Calculated properties

At the DFT-PBEsol level, Ag at the (10-13)[1-210] symmetric tilt grain boundary in hcp Ru (one solute atom per 0.67 nm²) (remark: only its sign in r2SCAN was checked against measurements) shows a Rice-Wang change in the work of separation per solute atom (negative if embrittling) (solute at its most stable site on either fracture surface) of -1.63 eV.
At the DFT-PBEsol level, Ga at the Cu(111)/TaN(0001) coincidence interface with N-terminated WC-type TaN (interfacial solute density of one atom per 0.66 nm², 4:3 surface cells in coincidence at 30°, TaN side strained by -0.6% and -0.6%) (remark: the same calculation in r2SCAN missed its lab check; an idealized interface, with no sites tried inside the TaN; the fracture surfaces are metastable) shows a Rice-Wang change in the work of separation per solute atom (negative if embrittling) (solute on the TaN fracture surface) of -0.38 eV.
At the DFT-PBEsol level, V segregated at the Σ5 (210)[001] symmetric tilt grain boundary in bcc Mo (solute concentration at the boundary of 1 atom/0.89 nm²) (remark: only its sign in r2SCAN was checked against measurements; the fracture surfaces are metastable) shows a Rice-Wang change in the work of separation per solute atom (negative if embrittling) (solute left where the cleavage finds it) of 0.16 eV.